At the PBE0-D3(BJ)//ωB97X-D3(BJ) level, the gas-phase protolysis Ti(N(CH3)2)3Cp + HCOOH → Ti(N(CH3)2)2(HCOO)Cp + HN(CH3)2 (remark: the same calculation in ωB97M-V missed its lab check on activation energies; a lower saddle may exist) shows a 298 K enthalpy of the transition structure for elementary step 2 of 2 on the singlet PES relative to infinitely separated reactants of -54.7 kJ/mol.
At the r2SCAN+rVV10 level, the band of the antisymmetric deformation of CH3 bonded to C (mixed with the scissor of CH2 bonded to C and N; 3 modes per cell) at the reacting site after the step (O)2Hf(NEtMe)2* + H2O → (O)2Hf(NEtMe)(OH)* + HNEtMe (earlier: Hf(NEtMe)4 binds at O-H and loses NEtMe as HNEtMe, then the grafted group loses NEtMe as HNEtMe to another O-H) on amorphous SiO2 with 4.1 OH per nm² (1.5 nm² cell) (remark: one small patch, and a learned potential made the glass; the product may have lower forms) shows a proportion of the band due to the named motion of 54 %.